DFT results

## orthorhombic SnCuAg2 (Pmn21), -1.2% biaxial strain parallel to (001)
DFT-PBEsol results
lattice constant a: 4.567 Å
lattice constant b: 4.926 Å
lattice constant c: 5.916 Å
density: 9.932 g/cm³
mean distance to the nearest neighbour: 2.794 Å
shortest distance from Cu to its first shell of neighbours: 2.802 Å

## Zr3Si3N8 (R3), -1.2% biaxial strain in the (0001) plane
DFT-r2SCAN results
energy relative to the unstrained cell: 3.767 meV/atom
mean in-plane stress, positive in tension: -4.059 GPa

## orthorhombic Fe13Lu4C4 (Cmmm)
DFT-PBE results
lattice constant a: 11.79 Å
lattice constant b: 11.98 Å
lattice constant c: 3.863 Å

## BaMg2Bi2 (P-3m1)
DFT-PBE results
calculated band gap: 0.60 eV

## TiWO5 (Pmn21), at 5 GPa
PET-MAD-S 1.6 (machine-learned potential) results
volume: 12.7 Å³/atom

## hexagonal Nb3Ti2N5 (P-6m2), +1.6% biaxial strain parallel to (0001)
DFT (LDA) results
density of states within about 0.2 eV of the Fermi level: 0.502 states/eV per atom
energy relative to the unstrained cell: 11.25 meV/atom
mean in-plane stress, positive in tension: 11.22 GPa

## tetragonal PbMnIn2Te4 (I-42m)
revPBE results
net magnetic moment: 0.00 μB/atom

## rhombohedral Ga2TeSe (R3m)
PET-OMAD-S+D3(BJ) (machine-learned potential) results
remark: without LO-TO splitting
highest zone-center phonon frequency: 294 cm-1